transition-state theory on HSE06-D3(BJ)//r2SCAN+rVV10 gives the reaction O-H* + CoCp2 → O-Co(C5H5)* + CpH (CoCp2 = bis(cyclopentadienyl)cobalt) at a full inhibitor layer of acetic acid (bound by AcOH + OH* → C2H3O2* + H2O; 3.4 per nm²) on a-SiO2 with a surface OH coverage of 4.1 per nm² (supercell area 1.45 nm², p_gas = 10 Pa) (remark: not checked against measurements; an unconfirmed saddle; one patch of a glass that a learned potential made; the slab has a lower form; with estimated vibrations) an Arrhenius E_a of the reaction from the adsorbed state at 250 °C of 1.80 eV, a log10 of the rate constant from the adsorbed state in s⁻¹ at 250 °C of -6.5, a log10(k_rev/s⁻¹) at 250 °C of 9.1 and a log10 of the reaction probability per impingement at T = 250 °C of -17.6.

transition-state theory on optB88-vdW//r2SCAN+rVV10 gives the reaction HfCl4 → HfCl3* + Cl* at a full inhibitor layer of hexafluoroacetylacetone (enol) (bound by Hhfac → C5HO2F6* + ½ H2; 2.5 per nm²), less one molecule per cell, on bare Ru(0001) slab (supercell area 1.57 nm², p_gas = 10 Pa) (remark: not checked against measurements; with estimated vibrations) an Arrhenius E_a of the reaction from the adsorbed state at 250 °C of 0.41 eV, a log10 of the rate constant from the adsorbed state in s⁻¹ at 250 °C of 9.1, a log10(k_rev/s⁻¹) at 250 °C of 9.4 and a log10 of the one-way (forward) rate per site in s⁻¹ at 250 °C, with no reverse reaction of 4.1.

transition-state theory on r2SCAN+rVV10 predicts that the reaction PH3 → PH2* + H* (with the H going to the surface's N, opening one of the surface's Si-N bonds) on amorphous Si3N4 surface with 4.3 NH2 nm⁻² and 4.3 NH nm⁻² (supercell area 1.16 nm², p_gas = 10 Pa) (remark: this method missed its lab check on sticking probabilities; an unconfirmed saddle; its edge-sharing tetrahedra may be unusually reactive; one patch of a glass that a learned potential made; the saddle may be that of another motion; the slab has a lower form; with estimated vibrations) has an Arrhenius E_a of the reaction from the adsorbed state at 250 °C of 1.03 eV, a log₁₀ of the Arrhenius prefactor for the surface reaction starting from the adsorbed state, in s⁻¹, at 250 °C of 10.9, a log10 of the rate constant from the adsorbed state in s⁻¹ at 250 °C of 1.1, a log10(k_rev/s⁻¹) at 250 °C of 5.6 and a log10 of the one-way (forward) rate per site in s⁻¹ at 250 °C, with no reverse reaction of -7.1.

transition-state theory on r2SCAN+rVV10 gives the reaction Mo(NMe2)4 → Mo(NMe2)3* + NMe2* (Mo(NMe2)4 = tetrakis(dimethylamido)molybdenum) at a full inhibitor layer of bis(dimethylamino)dimethylsilane (bound by SiMe2(NMe2)2 → SiC4H12N* + C2H6N*; 1.3 per nm²), less one molecule per cell, on bare W(110) slab (supercell area 1.48 nm², p_gas = 10 Pa) (remark: not checked against measurements; the inhibitors move aside, over an unknown barrier; with estimated vibrations) an Arrhenius E_a of the reaction from the adsorbed state at 250 °C of 0.31 eV, a log₁₀ of the Arrhenius prefactor for the surface reaction starting from the adsorbed state, in s⁻¹, at 250 °C of 13.1, a log10 of the rate constant from the adsorbed state in s⁻¹ at 250 °C of 10.1, a log10(k_rev/s⁻¹) at 250 °C of 5.2 and a log10 of the reaction probability per impingement at T = 250 °C of 0.0.